First-principles data

According to PET-MAD-S 1.6 (machine-learned potential), Li2InAlSe4 (space group I-4) has a Voigt–Reuss–Hill shear modulus of 17.63 GPa, a VRH Young's modulus of 45.43 GPa, an elastic modulus C$_{11}$ of 49.76 GPa, an elastic modulus C$_{12}$ of 24.13 GPa, an elastic modulus C$_{13}$ of 30.81 GPa and an elastic modulus C$_{33}$ of 53.03 GPa.